{"compound": "CsPbCl3(100)/NaBr(100) interface", "method": "r2SCAN+rVV10", "work of separation [J/m²]": 0.352, "shortest distance across [Å]": 2.90, "interface dipole [eV]": -0.0304}
{"compound": "Pnma SrSnO3(010) on Amm2 KNbO3(100)", "method": "r2SCAN+rVV10", "work of separation [J/m²]": 1.12, "shortest distance across [Å]": 2.11, "interface dipole [eV]": 2.53}
{"compound": "LaMg2(111)/Hf(0001) interface", "method": "r2SCAN+rVV10", "work of separation [J/m²]": 2.50, "shortest distance across [Å]": 3.12, "contact potential [eV]": -0.872}
{"compound": "Fm-3m Ag(111) on P-62m Pd2Si(11-21)", "method": "r2SCAN+rVV10", "work of separation [J/m²]": 2.36, "shortest distance across [Å]": 2.55, "contact potential [eV]": -0.421}
{"compound": "P41212 MgAs4(101) on P63mc ZnO(11-20), fit 2", "method": "r2SCAN+rVV10", "work of separation [J/m²]": 1.04, "shortest distance across [Å]": 1.90, "interface dipole [eV]": -0.425}
{"compound": "GdGaO3(001)/Si(110) interface", "method": "r2SCAN+rVV10", "work of separation [J/m²]": 2.08, "shortest distance across [Å]": 1.77, "interface dipole [eV]": -1.85}
{"compound": "BaZrN2(001)/InAs(110) interface", "method": "r2SCAN+rVV10", "work of separation [J/m²]": 0.752, "shortest distance across [Å]": 2.18, "interface dipole [eV]": -2.62}
{"compound": "Ag(111)/Ag2ZnSnS4(001) interface", "method": "r2SCAN+rVV10", "remark": "this method failed a lab check: work of separation", "work of separation [J/m²]": 0.876}
{"compound": "Fm-3m NdSb(100) on Pm-3m Sr3BiN(100)", "method": "r2SCAN+rVV10", "remark": "this method failed a lab check: work of separation", "work of separation [J/m²]": 1.01}
{"compound": "t-ZrO2(100)/Si(100) interface", "method": "r2SCAN+rVV10", "work of separation [J/m²]": 1.53, "shortest distance across [Å]": 1.70, "interface dipole [eV]": -1.87}
{"compound": "Im-3m Fe(110) on F-43m ZnTe(110)", "method": "r2SCAN+rVV10", "remark": "this method failed a lab check: work of separation", "work of separation [J/m²]": 1.75}
{"compound": "ZrSi2(021)/Y2SiO5(11-1) interface, fit 2", "method": "r2SCAN+rVV10", "remark": "this method failed a lab check: work of separation", "work of separation [J/m²]": 0.980}